Simulation summary

Q: What does r2SCAN+rVV10 give for C5H5Cl2CuNO (P21/c)?
A: The quadrupole coupling size (Cu) is 67.9 MHz, the highest NQR line (Cu) is 38.1 MHz, the field gradient Vzz (O) is 24.8 ×10²¹ V/m², the field gradient's asymmetry (O) is 0.65, the quadrupole coupling size (O) is 15.3 MHz and the highest NQR line (O) is 4.30 MHz.

Task: estimate the r2SCAN result for Ga5PdZr (P4/mmm).
Answer: states at the Fermi level per eV per atom of its element (Zr 4d) 0.64, states at the Fermi level per eV per atom of its element (Pd 4d) 0.16, states at the Fermi level per eV per atom of its element (Ga 4s) 0.090 and states at the Fermi level per eV per atom of its element (Ga 4p) 0.23

Task: estimate the r2SCAN+U result for NpPbLiCl6 (P-31c).
Answer: electrons per atom (filled shells, Pb 6s) 2.0, band centre from the valence band top (filled shells, Pb 6s) -7.39 eV, electrons per atom (filled shells, Pb 6p) 1.1, electrons per atom (filled shells, Np 6d) 1.6, electrons per atom (filled shells, Np 5f) 4.2 and band centre from the valence band top (filled shells, Np 5f) -0.35 eV

Q: What does r2SCAN give for AuPtHf6 (Pm-3)?
A: The mean Bader charge (Hf) is 0.82 e, the mean Bader charge (Pt) is -2.63 e and the mean Bader charge (Au) is -2.32 e.

Q: What does r2SCAN give for Pd5LaP2 (Immm)?
A: The colour CIELAB (L*) is 72, the colour CIELAB (a*) is 4, the colour CIELAB (b*) is 0.00 and the colour CIELAB (C*) is 4.

Q: What does r2SCAN+rVV10 give for Li2FrAt3 (Cmcm)?
A: The energy of formation is -1.29 eV/atom.

Task: estimate the r2SCAN+rVV10 result for C4H5CdN2O4P (P21/c).
Answer: energy above hull 209 meV/atom, cohesive energy 4.75 eV/atom and density 2.65 g/cm³

Task: estimate the r2SCAN result for Ga2Au7Ca2 (C2/m).
Answer: resistivity times mean free path along worst axis 25.2 ×10⁻¹⁶ Ω m²

Task: estimate the r2SCAN result for Cd2P3Cl (C2/c).
Answer: elastic constant (C44) 26.7 GPa, elastic constant (C55) 22.7 GPa, elastic constant (C66) 32.9 GPa, elastic constant (C15) -6.2 GPa, elastic constant (C25) -5.3 GPa and elastic constant (C35) -6.7 GPa

Q: What does r2SCAN give for Zn5Zr4Sc (P4/mmm)?
A: The reflectance (450 nm) is 50 %, the reflectance (550 nm) is 56 %, the reflectance (633 nm) is 54 % and the reflectance (650 nm) is 54 %.

Q: What does r2SCAN+rVV10 give for SnY5Te4 (I4/m)?
A: The interband ε2 (0.5 eV) is 11, the interband ε2 (0.75 eV) is 3.3, the interband ε2 (1 eV) is 1.8, the interband ε2 (1.25 eV) is 1.6, the interband ε2 (1.5 eV) is 2.6 and the interband ε2 (2 eV) is 7.3.

Q: What does r2SCAN+U give for SrMnC2O6 (R-3)?
A: The bulk modulus is 86 GPa.

Task: estimate the r2SCAN result for Y2TiPd3Ga4 (P-4m2) (remark: metallic, and in good metals electrons carry most of the heat).
Answer: bulk over shear modulus 4.90, longitudinal sound speed 4.40 km/s, transverse sound speed 1.76 km/s, mean sound speed 2.00 km/s, Debye temperature 224 K and minimum lattice thermal conductivity 0.63 W/(m K)

Q: What does r2SCAN give for Zn2GaAl4 (R-3m)?
A: The width of hyperbolic range is 0.00 eV and the mean interband ε2 from 800 to 2500 nm is 72.

Task: estimate the r2SCAN result for Ga2ZnTi9 (P4/mmm).
Answer: electrons per atom (filled shells, Ti 3d) 3.0, band centre from the Fermi level (filled shells, Ti 3d) -1.25 eV, electrons per atom (filled shells, Zn 3d) 9.9, band centre from the Fermi level (filled shells, Zn 3d) -7.03 eV, electrons per atom (filled shells, Ga 4s) 1.2 and band centre from the Fermi level (filled shells, Ga 4s) -7.04 eV

Task: estimate the r2SCAN result for RhCuCa2O6 (P21/c).
Answer: quadrupole coupling size (Cu) 4.40 MHz, highest NQR line (Cu) 2.26 MHz, field gradient Vzz (Rh) 5.33 ×10²¹ V/m² and field gradient's asymmetry (Rh) 0.32